DFT results

Q: What does PBEsol give for Ag2SiTe3 (010) in P21/c (10.9 Å film)?
A: The ionization potential is 4.98 eV.

Q: What does r2SCAN give for LaAlWO6 (11-20) in P312 (7.6 Å film)?
A: The ionization potential is 6.90 eV.

Task: estimate the HISS result for a two-dimensional crystal of SnAu2F8 in P-1 (1 layer).
Answer: ionization potential 10.93 eV

Q: What does r2SCAN give for ordered ZnS0.5Te0.5 (11-20) in R3m (4.0 Å film)?
A: The ionization potential is 5.99 eV.

Q: What does HISS give for Mg2ZnS2Se (100) in Cmc21 (17.9 Å film)?
A: The ionization potential is 6.96 eV.

Q: What does HSE06 give for CdC4N2H4Cl2 (100) in C2/m (5.8 Å film)?
A: The ionization potential is 7.20 eV.

Task: estimate the r²SCAN+rVV10 result for KGeTe3 (001) in P-1 (6.5 Å film).
Answer: ionization potential 3.93 eV

Q: What does r2SCAN give for the (010) surface of Al3BNP3 in Cm (5.2 Å film)?
A: The ionization potential is 5.32 eV.

Q: What does WC give for ordered In0.5Al0.5S (100) in C2 (20.0 Å film)?
A: The ionization potential is 4.65 eV.

Task: estimate the r2SCAN result for a (11-20) film of ScInS2 (about 7 Å thick (on the ordered crystal's own axes), with Se for the outermost S).
Answer: ionization potential 4.90 eV

Task: estimate the HSE06 result for strontium nickelate (10-10) in P63mc (4.6 Å film).
Answer: ionization potential 5.33 eV

Q: What does HSE12s give for LuTlPo2 (11-20) in R-3m (8.8 Å film)?
A: The ionization potential is 4.79 eV.

Task: estimate the r2SCAN result for a (11-20) film of Ga3AlPSb3 (about 8 Å thick (on the ordered crystal's own axes), with Bi for the outermost Sb).
Answer: ionization potential 4.68 eV

Task: estimate the r²SCAN+SOC result for AgZnGaSe3 (010) in Cm (10.0 Å film).
Answer: ionization potential 5.78 eV

Q: What does PBEsol give for Rb4HfTe4 (110) in I-42m (10.5 Å film)?
A: The ionization potential is 4.24 eV.

Q: What does PBEsol give for MgMnBi2S4Cl2 (010) in C2/m (7.7 Å film) (remark: not the ground state)?
A: The ionization potential is 5.04 eV.

Q: What does vdW-DF2 give for orthorhombic AIS (100) (7.0 Å film)?
A: The ionization potential is 6.16 eV.

Q: What does r2SCAN give for a (110) slab of frankdicksonite (barium difluoride) (8.7 Å film)?
A: The ionization potential is 6.80 eV.

Task: estimate the HISS result for CsLi2BiBr6 (11-20) in R-3 (10.4 Å film).
Answer: ionization potential 7.71 eV

Q: What does HSE06 give for ordered Sn0.4Ge0.6Se0.2Te0.8 (11-20) in R3m (4.3 Å film)?
A: The ionization potential is 5.14 eV.

Q: What does LDA give for a two-dimensional crystal of Te2As2S in R-3m (2 layers)?
A: The ionization potential is 4.96 eV.

Q: What does r²SCAN+D3(BJ)-ATM give for SrYSe2F (101) in P4/nmm (7.8 Å film)?
A: The ionization potential is 4.20 eV.

Q: What does PBEsol+D3 give for BeZn2Te3 (100) in Imm2 (8.4 Å film)?
A: The ionization potential is 5.29 eV.

Q: What does HSE06+D3(BJ) give for a two-dimensional crystal of TeAsCl in P63mc (1 layer) (remark: doubtful)?
A: The ionization potential is 7.54 eV.